gaseous TeHEt, name: ethylhydridotellurium / binary-encounter-Bethe (BEB) theory on G0W0 levels//ωB97X-D3(BJ) (remark: not checked against measurements) / ionization rate constant K$_{iz}$ for Maxwellian electrons at T$_e$ = 2 eV 8.3e-16 m³/s / ionization rate constant K$_{iz}$ for Maxwellian electrons at T$_e$ = 3 eV 4.9e-15 m³/s / ionization rate constant K$_{iz}$ for Maxwellian electrons at T$_e$ = 5 eV 2.5e-14 m³/s / ionization rate constant K$_{iz}$ for Maxwellian electrons at T$_e$ = 10 eV 1e-13 m³/s
gaseous NiCl2(OMe2), name: dichloro(dimethyl ether)nickel / binary-encounter-Bethe (BEB) theory on G0W0 levels//ωB97X-D3(BJ) (remark: not checked against measurements) / ionization rate constant K$_{iz}$ for Maxwellian electrons at T$_e$ = 2 eV 3.1e-16 m³/s / ionization rate constant K$_{iz}$ for Maxwellian electrons at T$_e$ = 3 eV 2.9e-15 m³/s / ionization rate constant K$_{iz}$ for Maxwellian electrons at T$_e$ = 5 eV 2e-14 m³/s / ionization rate constant K$_{iz}$ for Maxwellian electrons at T$_e$ = 10 eV 1.1e-13 m³/s